First-principles data

With PBEsol ΔSCF on r²SCAN+rVV10 geometries, we obtain for a Hf atom (bonded to 4 N, and to O of the surface) of intact adsorbed Hf(NMe2)4 on hydroxylated monoclinic HfO2(-111), with 2.3 terminal OH, 2.3 bridging OH and 2.3 H2O per nm² (coverage 0.76 per nm²) (remark: not checked against measurements; at best metastable, as a reacted form is lower; a bond of the surface opens; less sure for a transition metal in a compound) a ΔBE(Hf 4f7/2) vs. Hf bound to 4 N in Hf(NMe2)4(g) of -0.04 eV.